Relaxed structures from a DFT study of an N vacancy near the interface of Si3N4 on the polar faces of Al0.25Ga0.75N

They can include metastable forms and reference structures, such as a clean host or a free molecule. Learned potentials proposed many of the starting structures, and made any amorphous part.

A periodic cell (Al20Ga55H21N145Si50, charge -1), relaxed in r2SCAN:
291
Lattice="11.4786 0 0 -0.4415 11.4701 0 -0.3003 -0.2072 23.7841" pbc="T T T"
H 7.248 10.341 0.009
N 10.188 1.207 0.471
N 0.033 6.634 0.538
N 9.168 4.415 0.677
N 6.981 1.993 0.772
N 3.825 2.721 0.829
N 0.742 3.526 0.836
N 6.082 5.035 0.76
N 2.105 8.904 0.834
N 10.548 9.686 0.81
N 4.294 11.086 0.765
N 1.622 0.422 0.935
N 3.087 5.812 0.933
N 8.291 7.378 0.908
N 5.227 8.048 0.896
N 7.455 10.434 0.993
Ga 8.73 2.507 1.245
Ga 10.128 7.863 1.329
Al 9.238 10.975 1.307
Ga 6.523 0.292 1.417
Ga 3.345 0.9 1.433
Al 0.393 1.684 1.356
Ga 5.68 3.199 1.4
Ga 10.943 4.878 1.406
Ga 7.826 5.58 1.443
Al 4.749 6.273 1.443
Ga 1.777 7.053 1.379
Al 0.821 10.195 1.412
Ga 2.571 4.104 1.456
Ga 6.972 8.641 1.529
Ga 3.883 9.338 1.482
N 9.215 10.946 3.221
N 0.342 1.763 3.267
N 8.774 2.528 3.251
N 10.947 4.856 3.316
N 10.083 7.85 3.284
N 0.834 10.084 3.321
N 6.503 0.224 3.356
N 3.469 0.966 3.377
N 5.646 3.335 3.354
N 2.56 4.064 3.399
N 7.808 5.558 3.36
N 4.804 6.332 3.36
N 1.712 7.117 3.371
N 6.924 8.626 3.434
N 3.869 9.333 3.401
Ga 1.664 0.451 3.927
Ga 10.08 1.251 3.943
Ga 6.979 2.028 3.936
Al 3.021 5.836 3.93
Ga 10.522 9.65 3.944
Ga 3.888 2.763 3.993
Ga 0.788 3.525 3.97
Ga 9.181 4.301 3.966
Al 6.075 5.071 3.981
Ga -0.061 6.622 4.01
Ga 8.311 7.354 3.975
Al 5.185 8.087 3.993
Al 2.111 8.864 3.994
Ga 7.437 10.454 3.95
Ga 4.323 11.154 4.027
N 2.97 5.85 5.848
N 1.669 0.462 5.895
N 10.077 1.239 5.889
N 6.966 1.979 5.897
N 3.881 2.761 5.932
N 0.756 3.551 5.919
N 9.225 4.323 5.913
N 6.099 5.064 5.864
N 8.298 7.384 5.899
N 5.138 8.137 5.855
N 2.128 8.86 5.889
N 10.5 9.641 5.897
N 7.4 10.492 5.884
N -0.072 6.577 5.96
N 4.343 11.142 5.971
Al 6.521 0.233 6.524
Ga 8.742 2.514 6.52
Ga 5.656 3.284 6.549
Ga 2.551 4.059 6.533
Al 10.963 4.809 6.533
Ga 7.858 5.604 6.546
Ga 4.752 6.332 6.517
Al 1.691 7.104 6.499
Ga 6.926 8.678 6.454
Al 3.858 9.378 6.513
Ga 9.183 10.925 6.545
Ga 3.43 0.974 6.571
Ga 0.363 1.743 6.566
Ga 10.044 7.873 6.602
Ga 0.795 10.144 6.565
N 6.824 8.721 8.337
N 6.497 0.259 8.42
N 10.989 4.78 8.416
N 1.699 7.096 8.38
N 3.857 9.354 8.395
N 3.393 1.013 8.531
N 0.399 1.695 8.529
N 8.746 2.512 8.453
N 5.627 3.319 8.504
N 2.602 4.007 8.486
N 7.834 5.616 8.485
N 4.812 6.326 8.466
N 0.795 10.181 8.533
N 9.184 10.915 8.488
N 10.005 7.882 8.562
Ga 9.196 4.327 9.043
Ga -0.067 6.59 9.048
Al 5.162 8.12 8.999
Ga 10.068 1.229 9.118
Ga 6.97 2.02 9.101
Al 3.899 2.768 9.114
Ga 0.837 3.506 9.141
Al 6.126 5.072 9.08
Ga 3.011 5.819 9.095
Ga 2.114 8.856 9.122
Ga 7.38 10.435 9.057
Ga 4.284 11.145 9.063
Al 1.689 0.439 9.176
Ga 8.123 7.486 9.239
Ga 10.502 9.66 9.225
N 9.272 4.22 10.949
N 0.1 6.546 10.949
N 5.119 8.097 10.879
N 3.947 2.766 11.01
N 6.257 5.061 10.965
N 3.019 5.812 11.037
N 7.393 10.432 11.016
N 4.247 11.056 11.003
N 1.669 0.406 11.099
N 10.076 1.235 11.064
N 7.048 1.983 11.068
N 0.862 3.435 11.14
N 2.159 8.791 11.086
N 10.487 9.616 11.224
Ga 7.008 8.508 11.313
Ga 11.021 4.805 11.532
Ga 4.841 6.274 11.531
Ga 6.451 0.17 11.585
Al 8.805 2.534 11.591
Ga 5.729 3.281 11.625
Ga 8.139 5.738 11.573
Ga 10.046 7.621 11.607
Al 3.902 9.278 11.603
Ga 3.466 0.963 11.712
Al 0.353 1.663 11.664
Al 1.727 7.036 11.685
Ga 9.109 10.949 11.732
Ga 2.637 4.039 11.779
Ga 0.882 10.048 11.864
H 0.232 1.493 13.247
H 3.682 1.125 13.288
N 7.035 8.235 13.306
N 6.094 0.03 13.424
N 8.969 2.92 13.398
N 5.009 6.115 13.441
N 10.819 5.174 13.464
N 10.048 7.813 13.534
N 4.08 8.7 13.544
N 8.085 5.741 13.553
N 1.438 7.117 13.56
N 5.599 3.154 13.737
N 2.97 4.266 13.66
N 9.025 -0.019 13.806
N 1.581 9.803 13.816
H 0.007 4.508 13.882
H 4.281 9.633 13.94
H 6.569 3.414 13.955
Si 9.168 4.541 13.952
Si 8.433 7.401 13.977
Si 5.538 7.624 13.976
Si -0.176 6.819 14.124
Si 4.573 4.666 14.202
H 0.468 2.63 14.304
Si 2.41 8.327 14.306
H 9.318 10.941 14.346
Si 5.632 1.363 14.453
Si 6.962 11.187 14.472
Si 8.863 1.701 14.572
N 0.579 3.361 15.022
Si 2.195 3.89 15.119
Si 0.917 10.582 15.109
N 7.279 1.382 15.156
N 1.55 0.785 15.38
N 10.693 10.632 15.538
N 9.226 4.289 15.623
N 3.391 2.733 15.713
N 5.721 7.666 15.705
N 8.482 7.869 15.696
N 4.678 0.467 15.776
N 10.116 1.814 15.781
N 6.604 10.175 15.775
N 4.724 4.839 15.941
N -0.36 6.773 15.88
Si 10.642 3.435 16.039
N 2.833 8.032 16.001
Si -0.075 0.791 16.133
Si 3.043 1.171 16.143
H 9.073 5.096 16.213
N 1.966 5.244 16.251
Si 7.058 8.589 16.28
Si 9.82 7.578 16.732
Si 4.405 7.923 16.714
Si 4.558 3.349 16.835
N 1.309 10.006 16.756
Si 5.285 10.86 16.766
H 6.442 2.067 16.921
Si 3.462 5.397 17.045
Si 0.517 5.739 17.011
Si -0.341 10.185 17.155
Si 2.537 9.146 17.445
N 4.271 9.565 17.375
N -0.383 4.195 17.48
N 5.72 2.373 17.581
H 6.822 6.038 17.684
N 2.605 1.353 17.791
N 10.316 8.905 17.792
N -0.122 0.303 17.867
N 9.409 6.432 17.935
N 4.087 6.704 17.94
N 6.868 0.118 18.027
N 7.095 8.764 17.999
N 3.513 4.009 18.055
H 2.035 0.623 18.189
H 8.775 2.127 18.465
N 0.62 6.737 18.45
Si 7.939 5.987 18.64
Si 7.384 10.356 18.728
Si 2.68 2.738 18.786
Si 10.073 3.879 18.908
Si 5.934 1.278 19.002
N 9.652 2.197 18.977
N 8.365 4.425 19.195
Si 10.576 6.508 19.22
N 2.126 8.842 19.19
Si 10.375 0.676 19.272
N 8.989 10.664 19.358
Si 10.122 9.289 19.489
Si 6.51 8.125 19.562
Si 4.288 6.28 19.664
N 4.987 -0.058 19.804
N 1.305 3.029 19.821
Si 1.617 7.266 19.798
N 10.933 4.975 19.936
N 3.813 2.309 19.981
N 5.437 4.904 20.016
N 2.58 5.861 20.129
N 7.507 6.861 20.093
N 4.904 7.925 20.122
N 6.406 2.477 20.231
N 9.911 7.766 20.17
N 6.648 9.753 20.167
Si 7.117 4.046 20.291
N 2.149 0.319 20.364
N -0.016 9.884 20.447
Si 1.729 10.063 20.427
Si 1.13 4.654 20.468
Si 3.782 0.747 20.644
Si 4.901 3.373 20.608
Si 4.791 9.739 20.651
Si 1.132 1.597 20.906
N 10.993 0.935 20.997
H -0.377 10.696 20.964
Si 8.701 7.372 21.316
N 0.715 7.369 21.422
H 0.175 8.234 21.376
N 3.147 9.879 21.524
Si 7.268 10.093 21.766
N 8.372 0.283 22.007
N 7.35 4.325 22.032
N 0.778 4.83 22.183
N 9.549 6.03 22.213
N 8.213 8.746 22.169
H 7.567 0.826 22.342
N 4.077 0.948 22.324
N 4.509 3.652 22.264
N 5.537 10.153 22.256
Si 9.809 1.259 22.372
N 1.668 2.299 22.394
N 10.107 3.039 22.374
H 5.476 6.146 22.386
Si -0.16 6.243 22.502
Si 8.957 4.408 22.689
Si 5.765 4.756 22.793
Si 4.052 10.833 22.803
Si 3.424 2.417 22.893
Si 0.37 3.352 22.897
H 1.872 8.671 23.596
H 10.196 9.453 23.57
H 7.938 7.328 23.68
H 4.954 7.895 23.66

A periodic cell (Al20Ga55H21N145Si50, net moment 1 μB), relaxed in r2SCAN:
291
Lattice="11.4786 0 0 -0.4415 11.4701 0 -0.3003 -0.2072 23.7841" pbc="T T T"
H 7.286 10.309 0.02
N 10.198 1.196 0.477
N 0.043 6.628 0.541
N 9.176 4.406 0.681
N 6.991 1.974 0.784
N 3.832 2.711 0.834
N 0.751 3.519 0.838
N 6.091 5.024 0.77
N 2.125 8.894 0.846
N 10.562 9.676 0.824
N 4.305 11.074 0.775
N 1.635 0.411 0.947
N 3.1 5.803 0.949
N 8.304 7.367 0.92
N 5.244 8.038 0.911
N 7.471 10.417 1.007
Ga 8.743 2.493 1.241
Ga 10.14 7.853 1.335
Al 9.251 10.963 1.32
Ga 6.539 0.271 1.424
Ga 3.36 0.889 1.436
Al 0.405 1.675 1.354
Ga 5.689 3.184 1.397
Ga 10.953 4.87 1.402
Ga 7.836 5.568 1.448
Ga 1.789 7.045 1.381
Al 0.838 10.183 1.419
Ga 2.579 4.094 1.458
Al 4.763 6.266 1.453
Ga 6.987 8.627 1.545
Ga 3.902 9.326 1.498
N 9.228 10.927 3.241
N 0.357 1.75 3.271
N 8.791 2.508 3.251
N 10.964 4.843 3.315
N 10.099 7.835 3.295
N 0.856 10.068 3.331
N 6.529 0.195 3.373
N 3.49 0.946 3.382
N 5.66 3.313 3.355
N 2.574 4.051 3.405
N 7.823 5.54 3.37
N 4.822 6.324 3.376
N 1.729 7.106 3.379
N 3.896 9.312 3.424
N 6.947 8.605 3.453
Ga 1.682 0.439 3.921
Ga 10.098 1.234 3.943
Ga 6.997 2.005 3.928
Al 3.038 5.824 3.928
Ga 10.544 9.635 3.946
Ga 3.9 2.746 3.985
Ga 0.802 3.513 3.967
Ga 9.201 4.279 3.952
Al 6.084 5.049 3.974
Ga -0.04 6.607 4.005
Ga 8.33 7.335 3.981
Al 5.218 8.072 4.022
Al 2.135 8.85 4.002
Ga 7.455 10.422 3.979
Ga 4.343 11.136 4.035
N 1.689 0.449 5.894
N 10.097 1.217 5.895
N 6.987 1.944 5.898
N 3.889 2.741 5.927
N 0.771 3.539 5.922
N 9.251 4.291 5.902
N 6.099 5.032 5.859
N 2.989 5.84 5.854
N 8.329 7.345 5.916
N 5.199 8.122 5.906
N 2.164 8.846 5.904
N 10.53 9.627 5.905
N 7.423 10.435 5.936
N -0.046 6.561 5.961
N 4.368 11.12 5.986
Al 6.548 0.2 6.532
Ga 8.759 2.489 6.509
Ga 5.666 3.244 6.527
Ga 2.567 4.045 6.524
Al 10.98 4.798 6.527
Ga 7.867 5.548 6.5
Ga 4.768 6.311 6.519
Al 1.711 7.092 6.501
Ga 6.988 8.618 6.535
Al 3.895 9.357 6.53
Ga 9.213 10.907 6.55
Ga 3.451 0.954 6.562
Ga 0.384 1.732 6.56
Ga 10.079 7.856 6.583
Ga 0.828 10.135 6.559
N 6.541 0.2 8.434
N 8.756 2.487 8.449
N 10.991 4.792 8.423
N 7.81 5.519 8.428
N 1.71 7.098 8.391
N 3.927 9.319 8.42
N 3.423 0.99 8.523
N 0.421 1.698 8.531
N 5.622 3.26 8.481
N 2.609 4.002 8.484
N 4.818 6.307 8.476
N 10.038 7.888 8.55
N 6.961 8.598 8.493
N 0.841 10.183 8.532
N 9.219 10.911 8.499
Ga 9.199 4.295 9.013
Al 6.084 5.007 9.04
Ga -0.057 6.609 9.046
Al 5.223 8.077 9.04
Ga 10.091 1.232 9.11
Ga 6.979 1.986 9.088
Al 3.892 2.747 9.101
Ga 0.84 3.517 9.133
Ga 3.01 5.813 9.091
Ga 2.156 8.857 9.122
Ga 7.439 10.401 9.084
Ga 4.314 11.127 9.065
Al 1.72 0.451 9.174
Ga 8.253 7.289 9.207
Ga 10.554 9.69 9.216
N 9.19 4.336 10.935
N 6.077 4.958 10.928
N 5.256 8.079 10.923
N 10.072 1.322 11.049
N 3.894 2.763 11.001
N 2.953 5.854 11.038
N -0.046 6.691 10.966
N 7.46 10.403 11.04
N 4.277 11.048 11.005
N 1.713 0.485 11.1
N 7.042 1.97 11.06
N 0.812 3.518 11.131
N 2.206 8.818 11.087
N 10.625 9.85 11.232
Ga 10.962 4.899 11.514
Ga 7.815 5.661 11.465
Ga 4.781 6.267 11.549
Ga 7.102 8.543 11.514
Ga 6.481 0.149 11.588
Al 8.782 2.595 11.565
Ga 5.66 3.207 11.634
Ga 10.089 8.03 11.628
Al 3.965 9.265 11.607
Ga 3.496 0.977 11.709
Al 0.357 1.726 11.652
Al 1.665 7.092 11.678
Ga 2.601 4.067 11.781
Ga 9.148 11.053 11.764
Ga 0.995 10.155 11.884
H 0.23 1.523 13.229
H 3.785 1.137 13.294
N 6.103 -0.003 13.418
N 8.943 2.962 13.368
N 10.811 5.221 13.439
N 8.118 5.816 13.388
N 5.023 6.107 13.445
N 7.008 8.279 13.409
N 10.03 7.86 13.52
N 1.415 7.165 13.55
N 4.079 8.697 13.55
N 5.576 3.141 13.721
N 2.957 4.282 13.655
N 9.031 0.015 13.798
N 1.604 9.851 13.823
H 6.551 3.385 13.934
H -0.003 4.55 13.857
Si 9.158 4.592 13.881
H 4.292 9.631 13.942
Si 8.425 7.437 13.983
Si 5.508 7.618 14.019
Si -0.188 6.852 14.116
Si 4.561 4.657 14.206
H 0.443 2.666 14.283
Si 2.404 8.357 14.314
H 9.333 10.994 14.349
Si 5.592 1.337 14.428
Si 6.968 11.196 14.482
Si 8.836 1.741 14.553
N 0.55 3.404 14.993
N 7.257 1.396 15.13
Si 2.175 3.904 15.117
Si 0.904 10.616 15.11
N 1.526 0.819 15.375
N 10.675 10.661 15.527
N 9.197 4.358 15.557
N 3.372 2.744 15.706
N 5.701 7.665 15.734
N 8.469 7.851 15.701
N 4.66 0.464 15.764
N 10.09 1.856 15.76
N 6.604 10.182 15.782
N 4.716 4.839 15.938
N -0.371 6.797 15.866
Si 10.604 3.482 16.003
N 2.817 8.051 16.003
Si -0.104 0.824 16.131
Si 3.026 1.183 16.141
H 9.036 5.146 16.17
N 1.955 5.256 16.247
Si 7.047 8.592 16.289
Si 9.813 7.589 16.742
Si 4.384 7.933 16.737
N 1.29 10.03 16.75
Si 4.545 3.349 16.834
Si 5.276 10.868 16.771
H 6.426 2.066 16.917
Si 3.451 5.398 17.049
Si 0.504 5.755 17.003
Si -0.363 10.21 17.148
Si 2.517 9.169 17.447
N 4.256 9.578 17.38
N 11.059 4.218 17.453
N 5.703 2.369 17.576
H 6.813 6.052 17.687
N 2.601 1.355 17.79
N 10.303 8.923 17.786
N -0.147 0.327 17.856
N 9.401 6.442 17.936
N 4.069 6.706 17.944
N 6.859 0.124 18.027
N 7.09 8.769 18.003
N 3.501 4.009 18.052
H 2.044 0.619 18.196
N 0.609 6.749 18.441
H 8.748 2.139 18.496
Si 7.931 5.997 18.643
Si 7.376 10.363 18.732
Si 2.676 2.738 18.791
Si 10.059 3.889 18.899
Si 5.922 1.281 19.006
N 9.64 2.209 18.979
N 8.354 4.433 19.19
Si 10.569 6.514 19.221
N 2.114 8.85 19.185
Si 10.362 0.689 19.275
N 8.982 10.673 19.358
Si 10.114 9.298 19.491
Si 6.505 8.128 19.569
Si 4.279 6.282 19.67
N 4.983 -0.057 19.808
N 1.297 3.03 19.818
Si 1.609 7.271 19.792
N 10.93 4.977 19.926
N 3.809 2.309 19.985
N 5.428 4.908 20.019
N 2.568 5.863 20.124
N 7.502 6.865 20.098
N 4.897 7.927 20.122
N 6.402 2.482 20.228
N 9.904 7.773 20.169
N 6.644 9.757 20.17
Si 7.112 4.051 20.292
N 2.145 0.321 20.363
N -0.023 9.891 20.444
Si 1.722 10.066 20.43
Si 1.124 4.655 20.466
Si 4.896 3.375 20.613
Si 3.778 0.746 20.65
Si 4.785 9.74 20.654
Si 1.129 1.599 20.905
N 10.989 0.938 20.995
H -0.384 10.703 20.962
Si 8.699 7.376 21.321
N 0.709 7.37 21.416
H 0.166 8.234 21.374
N 3.142 9.879 21.527
Si 7.263 10.095 21.77
N 8.369 0.284 22.013
N 7.35 4.324 22.034
N 0.776 4.829 22.181
N 9.55 6.031 22.215
N 8.211 8.749 22.175
H 7.565 0.828 22.349
N 4.074 0.942 22.331
N 4.511 3.649 22.27
N 5.534 10.149 22.259
Si 9.809 1.256 22.373
N 1.669 2.297 22.394
N 10.11 3.036 22.38
H 5.476 6.143 22.398
Si -0.159 6.243 22.502
Si 8.96 4.406 22.689
Si 5.767 4.752 22.799
Si 4.052 10.826 22.809
Si 3.425 2.413 22.897
Si 0.372 3.35 22.897
H 1.897 8.667 23.609
H 10.209 9.447 23.584
H 7.948 7.316 23.692
H 4.973 7.888 23.675

A periodic cell (Al20Ga55H21N145Si50, charge +1), relaxed in r2SCAN:
291
Lattice="11.4786 0 0 -0.4415 11.4701 0 -0.3003 -0.2072 23.7841" pbc="T T T"
H 7.281 10.318 0.021
N 10.195 1.203 0.477
N 0.041 6.634 0.541
N 9.174 4.411 0.682
N 6.989 1.983 0.791
N 3.832 2.717 0.835
N 0.749 3.526 0.839
N 6.089 5.03 0.77
N 2.124 8.9 0.845
N 10.56 9.683 0.824
N 4.304 11.08 0.776
N 8.303 7.373 0.922
N 5.244 8.044 0.914
N 1.634 0.418 0.951
N 3.1 5.809 0.958
N 7.468 10.424 1.008
Ga 8.742 2.501 1.24
Ga 10.139 7.859 1.331
Al 9.249 10.97 1.315
Ga 6.536 0.278 1.421
Ga 3.36 0.895 1.433
Al 0.403 1.682 1.352
Ga 5.687 3.192 1.398
Ga 10.95 4.876 1.401
Ga 7.835 5.574 1.446
Ga 1.787 7.051 1.375
Al 0.837 10.189 1.414
Ga 2.577 4.098 1.455
Al 4.764 6.271 1.453
Ga 6.987 8.634 1.544
Ga 3.902 9.332 1.495
N 9.226 10.936 3.24
N 0.355 1.757 3.271
N 8.789 2.519 3.256
N 10.962 4.85 3.318
N 10.099 7.843 3.296
N 0.856 10.076 3.329
N 6.528 0.205 3.374
N 3.49 0.955 3.383
N 5.661 3.324 3.361
N 2.573 4.056 3.406
N 7.824 5.549 3.374
N 4.825 6.33 3.38
N 1.729 7.113 3.379
N 3.896 9.32 3.425
N 6.948 8.613 3.455
Ga 1.682 0.447 3.911
Ga 10.096 1.244 3.938
Ga 6.997 2.014 3.924
Al 3.039 5.829 3.918
Ga 10.544 9.646 3.935
Ga 3.901 2.754 3.982
Ga 0.802 3.52 3.961
Ga 9.199 4.289 3.954
Al 6.088 5.058 3.977
Ga -0.039 6.613 3.997
Ga 8.331 7.344 3.976
Al 5.217 8.08 4.017
Al 2.135 8.857 3.994
Ga 7.454 10.432 3.97
Ga 4.343 11.144 4.03
N 2.994 5.845 5.85
N 1.691 0.46 5.891
N 10.095 1.229 5.895
N 6.987 1.955 5.902
N 3.894 2.751 5.929
N 0.771 3.546 5.921
N 9.246 4.306 5.915
N 6.111 5.045 5.871
N 8.332 7.36 5.921
N 5.197 8.13 5.905
N 2.163 8.853 5.9
N 10.531 9.642 5.899
N 7.42 10.448 5.933
N -0.042 6.566 5.961
N 4.368 11.13 5.986
Al 6.545 0.211 6.525
Ga 8.758 2.499 6.506
Ga 5.668 3.255 6.525
Ga 2.567 4.05 6.514
Al 10.981 4.802 6.52
Ga 7.873 5.569 6.509
Ga 4.768 6.318 6.51
Al 1.718 7.098 6.486
Ga 6.983 8.635 6.515
Al 3.892 9.368 6.518
Ga 0.831 10.145 6.542
Ga 9.21 10.919 6.536
Ga 3.451 0.964 6.555
Ga 0.384 1.738 6.55
Ga 10.093 7.87 6.556
N 6.538 0.211 8.435
N 10.993 4.791 8.422
N 1.72 7.098 8.382
N 3.921 9.328 8.412
N 3.422 0.999 8.524
N 0.418 1.699 8.528
N 8.756 2.504 8.455
N 5.631 3.28 8.489
N 2.611 4.004 8.48
N 7.827 5.569 8.469
N 4.821 6.311 8.474
N 10.069 7.903 8.537
N 6.953 8.613 8.485
N 0.844 10.189 8.523
N 9.212 10.919 8.492
Ga 9.204 4.307 9.015
Al 6.094 5.027 9.038
Ga -0.038 6.599 9.013
Al 5.21 8.084 9.017
Ga 10.089 1.239 9.102
Ga 6.979 1.995 9.084
Al 3.898 2.754 9.095
Ga 0.845 3.512 9.124
Ga 3.015 5.809 9.078
Ga 8.289 7.352 9.137
Ga 2.153 8.86 9.106
Ga 7.432 10.414 9.074
Ga 4.309 11.134 9.057
Al 1.72 0.454 9.161
Ga 10.558 9.707 9.179
N 9.192 4.337 10.943
N 6.121 4.998 10.934
N -0.014 6.645 10.944
N 5.214 8.072 10.907
N 10.067 1.3 11.048
N 3.906 2.766 10.998
N 2.96 5.835 11.029
N 7.449 10.378 11.04
N 4.269 11.045 11
N 1.693 0.458 11.091
N 7.043 1.969 11.059
N 0.817 3.495 11.129
N 2.187 8.806 11.077
N 10.564 9.781 11.204
Ga 10.975 4.861 11.523
Ga 6.988 8.562 11.515
Ga 6.468 0.152 11.588
Al 8.783 2.581 11.569
Ga 5.67 3.212 11.636
Ga 7.838 5.609 11.552
Ga 4.771 6.262 11.552
Ga 10.24 7.956 11.631
Al 3.936 9.27 11.603
Ga 3.485 0.971 11.707
Al 0.352 1.707 11.653
Al 1.691 7.071 11.675
Ga 2.604 4.051 11.784
Ga 9.126 11.042 11.774
Ga 0.983 10.139 11.878
H 0.224 1.496 13.227
H 3.73 1.123 13.285
N 6.099 0.005 13.417
N 8.948 2.953 13.369
N 10.805 5.206 13.441
N 8.098 5.79 13.44
N 5.014 6.104 13.442
N 6.992 8.263 13.393
N 1.395 7.162 13.538
N 9.995 7.821 13.476
N 4.065 8.696 13.542
N 5.575 3.143 13.718
N 2.949 4.282 13.652
N 9.029 0.002 13.795
N 1.579 9.84 13.81
H 6.547 3.39 13.942
H -0.01 4.535 13.871
Si 9.161 4.571 13.909
H 4.274 9.627 13.941
Si 8.398 7.425 13.993
Si 5.488 7.614 14.025
Si -0.199 6.832 14.119
Si 4.552 4.654 14.21
H 0.443 2.652 14.291
Si 2.389 8.352 14.314
Si 5.6 1.342 14.444
H 9.33 10.984 14.355
Si 6.963 11.196 14.483
Si 8.841 1.733 14.558
N 0.546 3.4 14.99
N 7.263 1.395 15.131
Si 2.171 3.902 15.118
Si 0.896 10.614 15.107
N 1.524 0.815 15.37
N 10.669 10.655 15.523
N 9.197 4.34 15.577
N 3.371 2.744 15.7
N 5.696 7.666 15.731
N 8.465 7.862 15.692
N 4.659 0.467 15.761
N 10.093 1.847 15.759
N 6.596 10.181 15.777
N 4.709 4.842 15.937
N -0.386 6.799 15.858
Si 10.61 3.469 16.018
N 2.811 8.049 15.993
Si -0.103 0.816 16.135
Si 3.022 1.184 16.14
H 9.032 5.125 16.194
N 1.947 5.26 16.238
Si 7.039 8.596 16.294
Si 9.802 7.591 16.746
Si 4.375 7.932 16.736
N 1.284 10.022 16.74
Si 4.539 3.351 16.837
Si 5.271 10.869 16.775
H 6.429 2.077 16.927
Si 3.441 5.4 17.049
Si 0.498 5.756 17.004
Si -0.368 10.204 17.147
Si 2.51 9.168 17.45
N 4.247 9.577 17.372
N 11.064 4.218 17.457
N 5.696 2.372 17.577
H 6.809 6.047 17.687
N 2.594 1.358 17.786
N 10.293 8.922 17.784
N -0.147 0.321 17.854
N 9.394 6.438 17.931
N 4.059 6.708 17.941
N 6.85 0.125 18.024
N 3.489 4.01 18.047
N 7.085 8.77 18.002
H 2.043 0.619 18.196
N 0.603 6.755 18.433
H 8.737 2.143 18.515
Si 7.925 5.994 18.645
Si 7.371 10.366 18.733
Si 2.67 2.738 18.793
Si 10.058 3.889 18.906
Si 5.912 1.283 19.01
N 9.644 2.209 18.971
N 8.354 4.432 19.193
Si 10.565 6.515 19.22
N 2.108 8.853 19.183
Si 10.361 0.689 19.276
N 8.977 10.676 19.354
Si 10.107 9.3 19.493
Si 6.5 8.128 19.572
Si 4.274 6.283 19.671
N 4.977 -0.059 19.807
N 1.295 3.031 19.82
Si 1.603 7.273 19.791
N 10.93 4.982 19.925
N 3.813 2.307 19.976
N 5.423 4.908 20.015
N 2.563 5.865 20.12
N 7.498 6.865 20.097
N 4.891 7.928 20.119
N 6.401 2.482 20.229
N 9.897 7.774 20.164
N 6.64 9.758 20.17
Si 7.11 4.051 20.295
N 2.14 0.324 20.361
N -0.029 9.893 20.442
Si 1.717 10.069 20.431
Si 1.124 4.657 20.468
Si 4.894 3.376 20.612
Si 3.773 0.746 20.651
Si 4.78 9.74 20.656
Si 1.125 1.6 20.908
N 10.985 0.939 20.995
H -0.39 10.705 20.961
Si 8.694 7.377 21.322
N 0.703 7.373 21.411
H 0.161 8.237 21.37
N 3.136 9.882 21.526
Si 7.26 10.097 21.772
N 8.365 0.286 22.012
N 7.347 4.327 22.035
N 0.774 4.833 22.182
N 9.547 6.034 22.215
N 8.207 8.75 22.175
H 7.559 0.834 22.337
N 4.071 0.945 22.33
N 4.507 3.652 22.269
N 5.529 10.15 22.26
Si 9.804 1.26 22.373
N 1.665 2.299 22.396
N 10.106 3.04 22.379
H 5.47 6.147 22.397
Si -0.162 6.246 22.5
Si 8.957 4.409 22.689
Si 5.763 4.756 22.799
Si 4.048 10.83 22.809
Si 3.422 2.417 22.897
Si 0.369 3.354 22.898
H 1.898 8.674 23.607
H 10.207 9.453 23.583
H 7.945 7.323 23.694
H 4.974 7.894 23.677
